Task: estimate the DFT-r2SCAN result for aluminum phosphide (AlP) (F-43m) (under (111)[11-2] shear, all other stress components relaxed).
Answer: Al-P bond length (most elongated bond of this type) under a shear strain of 0% 2.370 angstrom, Al-P bond length (most elongated bond of this type) under a shear strain of 1.4% 2.370 angstrom, Al-P bond length (most elongated bond of this type) under a shear strain of 3.5% 2.371 angstrom, Al-P bond length (most elongated bond of this type) under a shear strain of 7% 2.374 angstrom, Al-P bond length (most elongated bond of this type) under a shear strain of 10.5% 2.378 angstrom and Al-P bond length (most elongated bond of this type) under a shear strain of 14% 2.383 angstrom